We ran r2SCAN meta-GGA on Cu4PdS4 in I-42m, No. 121 and found that its shortest Cu–S bond length is 2.24 Å and its shortest Pd–S bond length is 2.42 Å. When Ba4AuGa in P4/mmm, No. 123 is calculated with r2SCAN+rVV10, the imaginary part of the interband dielectric function at 3 eV is 4.6 and the imaginary part of the interband dielectric function at 5 eV is 3.7. When C20H18CdN8O10 in P-1, No. 2 is calculated with r2SCAN+rVV10, the density of states effective mass for electrons is 4.3 m₀, the conduction-band effective DOS at room temperature is 2.2e+20 cm^-3, the energy difference between the first and second conduction bands is 0.19 eV, the m_h* is 10 m₀, the DOS effective mass m*_DOS (holes) is 6.8 m₀ and the valence band effective density of states N_v at room temperature is 4.5e+20 cm^-3. We ran r2SCAN+rVV10 on Ba8AuO2 in C2/m, No. 12 and found that its logarithmic derivative of the magnetic moment with respect to volume is -0.68 and its bulk modulus is 9.8 GPa. We ran r2SCAN meta-GGA on CrRh2O6 in P-31m, No. 162 and found that its mean Bader charge on chromium atoms is 2.04 e, its mean Bader charge on rhodium atoms is 1.66 e and its mean Bader charge on oxygen atoms is -0.89 e. When Sr4Pt2Bi5 in P2/m, No. 10 is calculated with r2SCAN+rVV10, the DOS at the Fermi level (SOC included) is 0.40 per eV per atom. When Y2Pt2Au in P4/mbm is calculated with r2SCAN meta-GGA, the C11 is 140 GPa, the C12 is 110 GPa, the C13 is 92.9 GPa, the C33 is 155 GPa, the C44 is 45.3 GPa and the C66 is 44.2 GPa. When Y2HfAlN in P4/mmm, No. 123 is calculated with r2SCAN meta-GGA, the L* value is 78, the a* (CIELAB colour) is -1, the b* value is -2 and the CIE 1976 a,b chroma is 2. When Nb2In in I4/mmm, No. 139 is calculated with r2SCAN meta-GGA, the calculated band gap is 0.00 eV. We ran r2SCAN meta-GGA on Na2LiB5P2O14 in P2_1/m, No. 11 and found that its average Bader volume of Na is 8.9 Å³, its average Bader volume of Li is 3.2 Å³, its average Bader volume of B is 1.4 Å³, its average Bader volume of P is 2.8 Å³ and its average Bader volume of O is 16.4 Å³. We ran r2SCAN meta-GGA on MgNi2Pt9 in P4/mmm, No. 123 and found that its Ni spin moment magnitude (with SOC) is 0.99 μB. When Y4Ag3In in R-3m, No. 166 is calculated with r2SCAN meta-GGA, the ρλ along the worst axis is 16.2 ×10⁻¹⁶ Ω m². When YAu8Zn2 in C2/m is calculated with r2SCAN meta-GGA, the electron occupation of the 4d subshell per yttrium atom is 2.3, the barycentre of the filled part of the Y 4d band referenced to the Fermi energy is -3.45 eV, the electron occupation of the 5d subshell per gold atom is 9.7, the barycentre of the filled part of the Au 5d band referenced to the Fermi energy is -4.83 eV, the electron occupation of the 3d subshell per zinc atom is 10 and the barycentre of the filled part of the Zn 3d band referenced to the Fermi energy is -7.84 eV. We ran r2SCAN meta-GGA on CaLa2Sn in P4/mmm and found that its electron occupation of the 5p subshell per tin atom is 3.3 and its barycentre of the filled part of the Sn 5p band referenced to the Fermi energy is -1.90 eV. When BaSn2VCl8 in P-1 is calculated with r2SCAN+U+rVV10, the enthalpy of formation is -1.66 eV atom⁻¹. We ran r2SCAN+rVV10 on Sr2CaSnN in P4/mmm, No. 123 and found that its N quadrupolar coupling magnitude is 0.427 MHz and its N NQR frequency ν_NQR (highest line) is 0.320 MHz. When K2NaBAs2 in C2/m is calculated with r2SCAN+rVV10, the enthalpy of formation is -0.47 eV atom⁻¹. We ran r2SCAN+U on AgCoF3 in P-1 and found that its absolute difference between majority- and minority-spin VBM energies is 0.22 eV and its opposite-spin CBM relative to the overall CBM is 0.15 eV. When ZrIrCu4 in F-43m is calculated with r2SCAN meta-GGA, the average Bader volume of Zr is 12.6 Å³, the average Bader volume of Ir is 20.6 Å³ and the average Bader volume of Cu is 11.5 Å³. We ran r2SCAN meta-GGA on HfTa14Nb in Cmmm, No. 65 and found that its density of electronic states at ε_F is 1.30 per eV per atom. When Zr2Pt3 in Cmcm, No. 63 is calculated with r2SCAN meta-GGA, the wavelength at the reflectance minimum is 670 nm and the dip reflectance is 38 %. When Ca2MgPtAl3Ge2 in Amm2, No. 38 is calculated with r2SCAN meta-GGA, the electron occupation of the 5d subshell per platinum atom is 9.1, the barycentre of the filled part of the Pt 5d band referenced to the Fermi energy is -3.71 eV, the electron occupation of the 3p subshell per aluminum atom is 2.4, the barycentre of the filled part of the Al 3p band referenced to the Fermi energy is -3.31 eV, the electron occupation of the 4s subshell per germanium atom is 1.5 and the barycentre of the filled part of the Ge 4s band referenced to the Fermi energy is -8.33 eV. When Na2HfGeSe4 in P2/m is calculated with r2SCAN meta-GGA, the density of states effective mass for electrons is 1.7 m₀, the conduction-band effective DOS at room temperature is 5.4e+19 cm^-3, the energy difference between the first and second conduction bands is 1.32 eV, the m_h* is 0.59 m₀, the DOS effective mass m*_DOS (holes) is 1.1 m₀ and the valence band effective density of states N_v at room temperature is 2.8e+19 cm^-3. We ran r2SCAN+U shifted to the HSE06 gap on UTiF7 in P2_1, No. 4 and found that its calculated energy difference ΔE (absorption onset minus band gap) is 0.03 eV, its energy at which direct absorption first reaches 10 per micrometre is 2.42 eV, its α_direct at λ = 589 nm is 0.00 per μm and its limiting efficiency of a 0.5-micrometre-thick solar cell based on the direct absorption spectrum is 12.6 %.